Simulation summary

| formula | symmetry | theory | VRH shear modulus G [GPa] | Young's modulus E in the Hill approximation [GPa] | Poisson's ratio νH in the Hill approximation |
|---|---|---|---|---|---|
| SnW2Se6 (tin tungsten selenide) | C2/m | rVV10 | 21.59 | 54.79 | 0.269 |